am-Ga₂O₃, O atom (neighbours Ga at 1.91 Å (which has 5 O), Ga at 1.93 Å (5 O), Ga at 1.94 Å (5 O)), quenched structure 5, no defects, broadening of 1 eV, energy axis shifted so the ZnO peak matches experiment by r²SCAN with a full core hole (remark: such values missed their lab check; a learned potential made the glass) => onset of the O K-edge absorption (where the cross-section reaches 0.25 Mb) 532.49 eV, centroid of the O K-edge absorption (over 528 to 548 eV) 539.07 eV, peak energy of the O K-edge absorption (1st of 5 peaks) 534.4 eV, peak energy of the O K-edge absorption (2nd of 5 peaks) 536.7 eV, peak energy of the O K-edge absorption (3rd of 5 peaks) 540.2 eV, peak energy of the O K-edge absorption (4th of 5 peaks) 542.2 eV
amorphous In-Ga-O with In:Ga = 2:1, O atom (bonded to 1 In and 2 Ga; 3.17 Å from the defect) at interstitial H (charge -1; as H on metal; nearest metals In at 1.9 Å, In at 1.9 Å, Ga at 2.6 Å, In at 3.2 Å and Ga at 3.3 Å) by HSE06 on r²SCAN geometries (remark: such values missed their lab check; a learned potential made the glass; usually not the lowest form at this charge; includes a lasting rearrangement of the glass) => quadrupole coupling C_Q of ¹⁷O 5.36 MHz
individual Rh adatom at the Al(111) B-step with triangular microfacets by RPBE (remark: the same calculation in r2SCAN+rVV10 missed its lab check on barriers; the adatom is metastable, as it's lower once it enters or rearranges the surface) => hopping barrier on the upper terrace 0.163 eV, barrier for descending the step by a hop, from its upper edge 0.468 eV, Ehrlich-Schwoebel barrier by a hop (descent saddle less terrace saddle) 0.402 eV, barrier for descending the step by exchange, from its upper edge 0.030 eV, Ehrlich-Schwoebel barrier by exchange (descent saddle less terrace saddle) -0.036 eV
In vacancy near the Al₂O₃/cation-terminated In₀.₅Ga₀.₅As(001) interface, cation-terminated In₀.₅Ga₀.₅As(001)/Al₂O₃, lower face, interface 2, 0.3 Å inside the In₀.₅Ga₀.₅As, 2 As + 3 O site coordination by HSE06 (remark: one site in one model; one charge is only metastable; includes a wider rearrangement of the stack; this method missed its lab check) => transition level above valence band of In0.5Ga0.5As (-2/-3) 0.81 eV, transition level below conduction band of In0.5Ga0.5As (-2/-3) -0.29 eV, transition level above valence band of amorphous Al2O3 (-2/-3) 2.74 eV, transition level below conduction band of amorphous Al2O3 (-2/-3) 2.70 eV
amorphous mixed oxide of indium, gallium and zinc in the atomic proportions 3:1:1, In atom (bonded to 6 O; 3.97 Å from the defect) at interstitial H (charge -1; as H on metal; nearest metals Ga at 1.8 Å, In at 1.9 Å, Zn at 3.0 Å, In at 3.4 Å and In at 3.4 Å) by r2SCAN (remark: not checked against measurements; a learned potential made the glass; usually not the lowest form at this charge; without the cell's charged background, about 0.2 eV higher per unit of positive charge; with the core hole its sign may differ) => initial-state In 1s binding-energy shift (relative to its element's mean in the defect-free film) -0.34 eV, initial-state In 1s binding-energy shift (relative to the same atom without the defect) -0.24 eV
corundum (Al₂O₃), Pt_Al, charge +2, spin 1/2, about C1 symmetry, nucleus: O with 3 Al at 1.92 to 2.11 Å and 1 Pt at 1.95 Å, 1.95 Å from the atom with the most spin by r²SCAN on HSE06 geometries (remark: in a test radical the isotropic part was over 25% off the all-electron value) => isotropic ¹⁷O hyperfine coupling a -5.19 MHz, axial ¹⁷O hyperfine coupling b (A∥ = a + 2b) -8.97 MHz
HCOOH* → HCO* + OH* on CH₂CHCH₂-precovered Mo(321) (2.7 CH₂CHCH₂/nm²), surface cell area 1.11 nm² by harmonic transition-state theory on r²SCAN+rVV10//rev-vdW-DF2 (remark: the same calculation in rev-vdW-DF2 missed its lab check on clean surfaces' barriers; any barrier to entering the layer is left out) => log10 of the reaction probability per collision from the gas (300 °C, if the layer doesn't block it) 0.0
sphalerite (ZnS), V_S, M_tot = 1 μ_B at q = +1, M_tot = 0 μ_B at q = 0 by HISS (remark: one charge is never the lowest (negative U); this method missed its lab check) => transition level above valence band (+1/0) 1.70 eV, transition level below conduction band (+1/0) 2.22 eV